Simulation summary

PBEsol predicts that neutral Vac_Al in strontium aluminum tin oxide Sr₃Al₂SnO₉ (No. 164) (calculated in a cell of 45 atoms) has a mean density of states in a window of roughly ±0.4 eV centred on EF of 0.715 states/eV per atom.

PBEsol gives La_U in intermetallic UV₂ (No. 227) (substituted fraction x = 1/8) a mean density of states in a window of roughly ±0.4 eV centred on EF of 1.777 states/eV per atom.

rev-vdW-DF2 predicts that neutral Vac_Ni (site 3 of 4) in intermetallic Mn₂PtNi₉ (No. 65) (calculated in a cell of 24 atoms) has a mean density of states in a window of roughly ±0.4 eV centred on EF of 1.331 states/eV per atom, a spin polarisation in the vicinity of the Fermi level of -19.55 %, a total spin magnetic moment of the cell of 23.89 μ_B and a largest local magnetic moment (spin contribution) of 3.364 μ_B.

r²SCAN+SOC gives the tungsten aluminum germanide W₂Al₃Ge (No. 38) a mean density of states in a window of roughly ±0.4 eV centred on EF of 0.597 states/eV per atom.